Within r2SCAN, L21 Ru2TiSn is found to have a number of 5p electrons per tin atom in filled states of 2.7 and a band center ε_5p − E_VBM of occupied Sn states of -4.72 eV.